Simulation summary

We ran HSE06 on ScLuO3 (space group P3m1) (+3.6% biaxial strain in the (0001) plane) and found that its calculated band gap is 5.2 eV.